Calculated properties

Ruddlesden-Popper phase Ba₂HfO₄, cell and ions fully relaxed at 0 GPa, I4/mmm, Ruddlesden-Popper prototype axes ordered a ≤ b; r2SCAN+rVV10 (remark: this method missed its lab check); soft-mode wavenumber along a: 109 cm⁻¹; polar soft-mode frequency ωSM along b: 109 cm⁻¹; soft phonon frequency for polarization along c: 143 cm⁻¹; relative weight of the soft mode in the phonon part of the permittivity (E ∥ a): 0.45; fraction of the b-axis ionic permittivity due to the soft mode: 0.45; relative contribution of the soft mode to the lattice dielectric constant along c: 0.33
anatase TiO2 with 1 Al for Ti and 1 P for Ti in 16 formula units, lowest arrangement found, stress-free, space group P1, the ideal anatase cell's axes a ≤ b; r2SCAN+rVV10 (remark: this method missed its lab check; the cell is polar, so this may be a frozen ferroelectric's response); soft-mode wavenumber along a: 281 cm⁻¹; polar soft-mode frequency ωSM along b: 252 cm⁻¹; soft phonon frequency for polarization along c: 329 cm⁻¹; relative weight of the soft mode in the phonon part of the permittivity (E ∥ a): 0.09; fraction of the b-axis ionic permittivity due to the soft mode: 0.18; relative contribution of the soft mode to the lattice dielectric constant along c: 0.11